When Sc at the Zr position next to La at the Zr position in baddeleyite (ZrO₂) (charge -1, spin 1/2, about C1 symmetry, nucleus: La with 7 O at 2.25 to 2.48 Å, part of the defect, 2.37 Å from the atom with the most spin) is calculated with hybrid DFT (HSE06) (remark: this charge is never the stable one), the Voronoi spin population of the atom is 0.022 electrons, the s-orbital spin population in the atom's PAW sphere is 0.003 electrons, the l = 1 component of the spin population in the atom's PAW sphere is 0.013 electrons, the Nd↑ − Nd↓ in the atom's PAW sphere is 0.004 electrons and the f component of the site's PAW-sphere spin magnetisation is 0.003 electrons.

When Lu at the Hf position next to Al at the Hf position in m-HfO₂ (charge -1, spin 1/2, about C1 symmetry, nucleus: Hf with 7 O at 2.02 to 2.30 Å, 2.14 Å from the atom with the most spin) is calculated with hybrid DFT (HSE06) (remark: this charge is never the stable one), the Voronoi spin population of the atom is -0.017 electrons, the s-orbital spin population in the atom's PAW sphere is -0.001 electrons, the l = 1 component of the spin population in the atom's PAW sphere is -0.001 electrons and the Nd↑ − Nd↓ in the atom's PAW sphere is -0.017 electrons.

We ran DD-PBE0 on HSE06 geometries on La at the Zr position next to Al at the Zr position in HfZrO₄ [No. 7] (polar orthorhombic phase, Hf and Zr in alternate (001) planes, charge -1, spin 1/2, about C1 symmetry, nucleus: La with 8 O at 2.31 to 2.90 Å, part of the defect, 4.48 Å from the atom with the most spin) (remark: this charge is never the stable one) and found that its Voronoi spin population of the atom is 0.017 electrons.

When B on C's site next to P on C's site in 4H-SiC [P63mc] (4H polytype, charge +1, spin 1/2, on the quasi-cubic site of C and the quasi-cubic site of C, about C1 symmetry, nucleus: Si with 2 C at 1.84 to 1.85 Å, 1 B at 1.93 Å and 1 P at 2.17 Å, 1.93 Å from the atom with the most spin) is calculated with hybrid DFT (HSE06), the Voronoi spin population of the atom is 0.046 electrons, the s-orbital spin population in the atom's PAW sphere is 0.003 electrons, the l = 1 component of the spin population in the atom's PAW sphere is 0.022 electrons and the Nd↑ − Nd↓ in the atom's PAW sphere is 0.010 electrons.

We ran hybrid DFT (HSE06) on Os at the Al position in 2H-AlN (charge 0, spin 1/2, about Cs symmetry, nucleus: Os with 4 N at 2.00 to 2.14 Å, part of the defect and with the most spin) and found that its Voronoi spin population of the atom is 0.649 electrons, its s-orbital spin population in the atom's PAW sphere is 0.038 electrons, its l = 1 component of the spin population in the atom's PAW sphere is 0.017 electrons and its Nd↑ − Nd↓ in the atom's PAW sphere is 0.546 electrons.

We ran r2SCAN on HSE06 geometries on Tc at the Mg position in periclase (MgO) (charge +2, spin 3/2, about Oh symmetry, nucleus: Tc with 6 O at 2.02 Å, part of the defect and with the most spin) and found that its Voronoi spin population of the atom is 2.313 electrons.

When Zr on Y's site in cubic Y2O3 [Ia-3] (charge 0, spin 1/2, on the Y site with 6 O at a mean 2.28 Å, about C3 symmetry, nucleus: Y with 6 O at 2.25 to 2.33 Å, 3.52 Å from the atom with the most spin, mean of 3 alike) is calculated with PBEsol on HSE06 geometries, the Voronoi spin population of the atom is 0.005 electrons.

When Rh at an interstitial site in c-Si (charge +1, spin 1, about Td symmetry, nucleus: Rh with 10 Si at 2.45 to 2.75 Å, part of the defect and with the most spin) is calculated with PBEsol on HSE06 geometries (remark: not a gapped ground state in this method), the Voronoi spin population of the atom is 0.385 electrons.